Simulation summary

r2SCAN+rVV10, harmonic gives ZrSnF6 (P2/c) (element: Sn) an RMS displacement of Sn along one axis at 298 K (r2SCAN) of 0.102 Å.